Compound, Space group, Case, Theory, Remark, Result
hexagonal Bi2Si3O9, P63/m, "W atom occupying a Si lattice site, 1 in every 6 substituted", DFT (r2SCAN), -, calculated widest DOS gap near the Fermi level E_F 2.705 eV; calculated ε(lowest unoccupied) − ε(highest occupied) 1.198 eV
wolframite-type NiMoO4, P2/c, "Te substituting for Mo, 1 in 4", DFT (r2SCAN), not the ground state, total magnetization of the cell 8 μB; maximum site-projected spin moment 1.665 μB
orthorhombic W2B3, Imm2, "neutral W vacancy defect (10-fold site), supercell of 25 atoms, under boron-rich conditions", SevenNet-l3i5 (machine-learned potential), -, E_form 0.74 eV
orthorhombic Cs2MnSnTe4, Fddd, -, HISS, -, net spin moment 0.62 μB per atom
monoclinic Cd3Sn2PbAs3Sb3, Cm, -, DFT (PBEsol), -, ΔH_f 0.02 eV/atom
trigonal Al2GaB3N6, P31m, -, LAK, -, "hole effective mass m_h* harmonically averaged over directions 0.805 mₑ; energy of mixing ΔE_mix (reference states: AlBN2 and GaBN2, both in space group P3m1) -0.504 meV per atom"
rhombohedral Ca2Pt3Zn, R-3m, "neutral interstitial N, 24-atom host supercell", DFT (PBEsol), -, N(E) within ~0.4 eV of E_F 0.362 states/eV per atom
tetragonal WCo2Ni, P4/mmm, -, hybrid DFT (HSE06), "doubtful: the average over energy may be far from the value at the Fermi level itself, and can even change the other way", N(E) within ~0.4 eV of E_F 0.429 states/eV per atom
tetragonal IrRh4, I4/m, "(110) surface plane, film 8.5 angstroms in thickness", DFT (PBEsol), -, N(E) within ~0.2 eV of E_F 1.423 states/eV per atom
tetragonal MgIrZn2, I4/mmm, "(100) surface plane, film 3.8 angstroms in thickness", HISS+SOC, -, calculated energy band gap 0.00 eV
tetragonal PtAu4Cu5, P4/mmm, -, r²SCAN+rVV10+SOC, -, N(E) within ~0.2 eV of E_F 0.316 states/eV per atom
Ta4NbTe4, I4/m, -, HSE12s, -, calculated energy band gap 0.00 eV
Ca3SbBr3, Pm-3m, "neutral Ca vacancy, 28-atom cell", hybrid DFT (HSE06), -, calculated widest DOS gap near the Fermi level E_F 1.586 eV; calculated ε(lowest unoccupied) − ε(highest occupied) 0.418 eV; total magnetization of the cell 2 μB; maximum site-projected spin moment 0.497 μB
tetragonal TiNiSi2, P4/nmm, "(101) surface plane, film 9.8 angstroms in thickness", DFT (r2SCAN), -, electron work function 4.89 eV
trigonal Ti2Ni3CuAl2, P3m1, "Pd atom occupying a Ni lattice site (next to 3 Al, 1 Cu, 3 Ni and 4 Ti), 1 in every 12 substituted", hybrid DFT (HSE06), -, N(E) within ~0.4 eV of E_F 0.378 states/eV per atom
trigonal Mg3NbCo8, P3m1, -, r²SCAN+rVV10, -, N(E) within ~0.4 eV of E_F 0.848 states/eV per atom; near-E_F spin polarization -49.08 %; maximum site-projected spin moment 1.853 μB
Tl4Cr2F2ICl5, C2/m, -, hybrid DFT (HSE06), doubtful: it includes the strain energy of another functional's geometry, ΔH_f -1.44 eV/atom
HfPd6Al, P4/mmm, "Ni substituting for Pd (next to 4 Hf and 8 Pd), 1 in 24", DFT (r2SCAN), -, ΔE_sub 0.68 eV
monoclinic ordered Ba0.5Sr0.5In2O4, Pm, -, SevenNet-0 (machine-learned potential), -, polycrystalline transverse sound velocity 2.456 km s⁻¹; θ_D from elastic constants 326.6 K
m-LaNbO4, -, "Zn atom occupying a Nb lattice site, 1 in every 4 substituted", DD-RSH-CAM, -, calculated ε(lowest unoccupied) − ε(highest occupied) 1.175 eV; total magnetization of the cell 3 μB; maximum site-projected spin moment 0.915 μB
CaMg2S3, P-3m1, -, revTPSS, doubtful: it includes the strain energy of another functional's geometry, ΔH_f -1.77 eV/atom
Ir7Si, Fm-3m, "neutral B interstitial, 32-atom cell", optB88-vdW, -, N(E) within ~0.4 eV of E_F 0.726 states/eV per atom
CaMg2PBi, P3m1, -, optPBE-vdW, doubtful: it includes the strain energy of another functional's geometry, ΔH_f -0.77 eV/atom
ZrNi4Ag, F-43m, "Au substituting for Ag, 1 in 4", DFT (PBEsol), -, ΔE_sub -0.62 eV